Calculated properties

| formula | space group | theory | remark | HfO2–TiO2 mixing energy (P42/nmc endmembers as reference) [meV per atom] |
|---|---|---|---|---|
| hafnium titanate | I4_1/a | PBEsol | doubtful: the cell and its end members may not have kept one structure | -59.24 |